{"compound": "Si(111), with one H on each top Si atom", "system": "etch step (*Si)SiH2Cl + H2O(g) → *SiH + SiH2Cl(OH)(g) (H2O breaking the last Si-Si back bond), 1.15 nm² cell", "method": "transition-state theory on ωB97M-V//r2SCAN+rVV10", "remark": "r2SCAN+rVV10 missed its lab check on barriers", "log10 of the pseudo-first-order rate constant in s⁻¹ per free site, from the gas at 1 Torr and 25 °C": -18.6, "log10 of the pseudo-first-order rate constant in s⁻¹ per free site, from the gas at 1 Torr and 250 °C": -9.6, "log10 of the pseudo-first-order rate constant in s⁻¹ per free site, from the gas at 1 Torr and 600 °C": -4.8, "log10 of the rate coefficient in s⁻¹ for crossing the activation barrier from the adsorbed state, 25 °C": -12.3, "log10 of the rate coefficient in s⁻¹ for crossing the activation barrier from the adsorbed state, 250 °C": -2.4}
{"compound": "SiO2(101) surface (α-cristobalite) bearing 4.9 OH/nm² as single silanols", "system": "reaction O-GaEt2* + NH3 → O-GaEt(NH2)* + C2H6 (co-reactant's ligand exchange; following O-H* + GaEt3 → O-GaEt2* + C2H6; the grafted Ga is bonded to one O and one OH of the surface), 1.63 nm² simulation cell", "method": "transition-state theory on HSE06-D3(BJ)//r2SCAN+rVV10", "remark": "r2SCAN+rVV10 missed its lab check on barriers", "lg(r/s⁻¹) per free surface site, gas → TS, 1 Torr, 200 °C": -0.7, "lg(r/s⁻¹) per free surface site, gas → TS, 1 Torr, 300 °C": -0.3, "lg(r/s⁻¹) per free surface site, gas → TS, 1 Torr, 400 °C": 0.1, "lg(k/s⁻¹), adsorbed state → TS, at 100 °C": -3.7, "lg(k/s⁻¹), adsorbed state → TS, at 200 °C": -0.4, "lg(k/s⁻¹), adsorbed state → TS, at 300 °C": 1.7}